Calculated properties

gas-phase protolysis PtH2(CH3)Cp + H2 → PtH3Cp + CH4
functional: PBE0-D3(BJ)//ωB97X-D3(BJ)
remark: the same calculation in ωB97M-V missed its lab check on transition metals' reaction enthalpies
enthalpy of reaction at 298 K: -85.1 kJ/mol

the gas-phase protolysis WH2Cp2 + PH3 → WH2(PH2)Cp + CpH
functional: r2SCAN-D4//ωB97X-D3(BJ)
remark: the same calculation in ωB97M-V missed its lab check on transition metals' reaction enthalpies
enthalpy of reaction at 298 K: 231.6 kJ/mol

metathesis reaction Nb(CH3)3Cl2 + Zn(C2H5)2 → Nb(C2H5)(CH3)3Cl + Zn(C2H5)Cl in the gas phase
functional: CCSD(T)//ωB97X-D3(BJ)
remark: not checked against measurements
enthalpy of reaction at 298 K: 14.5 kJ/mol

gas-phase abstraction MoCp2Cl2 + H → MoCp2Cl + HCl
functional: ωB97M-V//ωB97X-D3(BJ)
remark: this method missed its lab check on transition metals' reaction enthalpies
enthalpy of reaction at 298 K: -150.3 kJ/mol
Gibbs free energy of reaction at 100 °C and 1 bar: -164.5 kJ/mol
Gibbs free energy of reaction at 200 °C and 1 bar: -167.9 kJ/mol
Gibbs free energy of reaction at 300 °C and 1 bar: -171.1 kJ/mol
Gibbs free energy of reaction at 400 °C and 1 bar: -174.1 kJ/mol

SiH2I2 + HBr → SiH2BrI + HI (gas-phase protonolysis)
functional: ωB97M-V//ωB97X-D3(BJ)
enthalpy of reaction at 298 K: -11.1 kJ/mol
Gibbs free energy of reaction at 100 °C and 1 bar: -13.5 kJ/mol
Gibbs free energy of reaction at 200 °C and 1 bar: -14.2 kJ/mol
Gibbs free energy of reaction at 300 °C and 1 bar: -14.9 kJ/mol
Gibbs free energy of reaction at 400 °C and 1 bar: -15.6 kJ/mol

metathesis reaction SnHCl3 + BH3 → SnH2Cl2 + BH2Cl in the gas phase
functional: r2SCAN-D4//ωB97X-D3(BJ)
remark: not checked against measurements
enthalpy of reaction at 298 K: -22.8 kJ/mol

the gas-phase insertion WBr5 + SiF2 → W(SiBrF2)Br4
functional: PBE0-D3(BJ)//ωB97X-D3(BJ)
remark: the same calculation in ωB97M-V missed its lab check on transition metals' reaction enthalpies; strong spin-orbit coupling is left out; an atom bridges the metal and another atom in the product
enthalpy of reaction at 298 K: -166.0 kJ/mol

gas-phase reaction CH2CCHCHCHCCH → CH2CCHCCCCH + H2
functional: PBE0-D3(BJ)
remark: not checked against measurements
reaction enthalpy at 298 K: 193.1 kJ/mol
Δ_rS(298 K, 1 bar): 127 J/(mol K)